DFT results

We ran r2SCAN+U on AgCoTeO6 (space group No. 9) and found that its magnitude of ms(Ag) with SOC is 0.42 Bohr magnetons and its magnitude of ms(Co) with SOC is 0.90 Bohr magnetons.
When Ba2Cu2Ga (space group Immm) is calculated with DFT (r2SCAN), the interband ε2 at 3 eV is 7.4 and the interband ε2 at 5 eV is 4.7.